DFT results

Formula & Functional & Remark & Reaction energy (each species adsorbed separately) [eV] \\
\hline
the reaction cyclo[C(CHC)CH(O)CHCHCH]* + O* → cyclo[C(CHC)CH(O)CHCCH]* + OH* on Rh(100) & r2SCAN+rVV10//rev-vdW-DF2 & not checked against measurements & 0.51 \\
the reaction CHCHCCO* → CHCHC* + CO* on Ir(100) & RPBE//rev-vdW-DF2 & not checked against measurements & -0.78 \\